First-principles data

## cubic In3AlAs4 (No. 215), Cu-for-Al substitution, ordered alloy
HSE06 hybrid DFT results
remark: spin-orbit coupling matters here, and is left out; may be too deep; less sure for a partly filled d or f shell; this method missed its lab check
transition level above valence band (0/-1): 0.26 eV
transition level below conduction band (0/-1): 0.77 eV
transition level above valence band (-1/-2): 0.64 eV
transition level below conduction band (-1/-2): 0.40 eV

## ligand substitution reaction [Ir(H2O)6]³⁺ + NH3 → [Ir(NH3)(H2O)5]³⁺ + H2O in water
PBE0-D3(BJ)/SMD//B3LYP-D4 with no outer waters results
remark: the same calculation in ωB97M-V/SMD missed its lab check; the method's mean absolute error on like measurements is 8.8 log units
log10 of the binding constant at 25 °C: 16.5

## bare W(110), reaction HfCl4 → HfCl3* + Cl* at a full inhibitor layer of 1,3-dimethylimidazol-2-ylidene (bound by IMe → C5H7N2* + ½ H2; 3.4 per nm²), 1.48 nm² cell, gas at 10 Pa
transition-state theory on optB88-vdW//r2SCAN+rVV10 results
remark: not checked against measurements; from a constrained structure, not a true saddle; the inhibitors move aside, over an unknown barrier; the product can fall back, so it assumes a further step that takes 1 s; the top may be a constrained point on the way into the layer; with estimated vibrations
log10 of the net rate per site in s⁻¹, ignoring competing reactions (150 °C): -11.3
log10 of the net rate per site in s⁻¹, ignoring competing reactions (250 °C): -11.8
log10 of the net rate per site in s⁻¹, ignoring competing reactions (350 °C): -12.1

## dissociation of adsorbed CH3CHCH into CH3CHC* and H* on Al-terminated Al3Ti(110)
harmonic transition-state theory on r2SCAN+rVV10//rev-vdW-DF2 results
remark: the same calculation in rev-vdW-DF2 missed its lab check on barriers
log10 of the forward rate constant in s⁻¹ (200 °C): 9.6
log10 of the forward rate constant in s⁻¹ (300 °C): 10.2
log10 of the forward rate constant in s⁻¹ (400 °C): 10.7
log10 of the backward rate constant in s⁻¹ (300 °C, per site at unit coverages): 10.8

## HfSi (Pnma), 0.2 at.% excess Si
RPBE + transition-state theory with r2SCAN vibrations results
remark: the same calculation in r2SCAN missed its lab check on diffusion in compounds; a lower path may exist
Arrhenius activation energy at 300 °C of the net-transport (not tracer) diffusivity of Hf (along a): 4.12 eV
log10 of the net-transport (not tracer) diffusivity of Hf in cm²/s at 100 °C (along a): -58.7
log10 of the net-transport (not tracer) diffusivity of Hf in cm²/s at 300 °C (along a): -39.5
log10 of the net-transport (not tracer) diffusivity of Hf in cm²/s at 400 °C (along a): -34.1

## reaction 2 MoOCl4(g) + 3/2 Si2H6(g) → Mo(s) + MoO2Cl2(g) + 3 SiCl2(g) + 9/2 H2(g)
CCSD(T) with measured sublimation enthalpies results
reaction enthalpy at 298 K: -1.40 eV

## CH3NC(CH3)NCH2 adsorbate on Ru(10-15)
optB88-vdW//rev-vdW-DF2 results
remark: the same calculation in rev-vdW-DF2 missed its lab check
adsorption energy (negative if bound): -3.71 eV
formation energy (against CH4(g), NH3(g) and H2(g)): 2.32 eV

## gas-phase dissociative ionization e⁻ + InMe2(Me-amd) → InMe(Me-amd) + CH3⁺ + 2 e⁻, Me-amd: N,N'-dimethylacetamidinato
r2SCAN-D4//ωB97X-D3(BJ) results
remark: not checked against measurements
thermochemical threshold energy at 0 K: 12.64 eV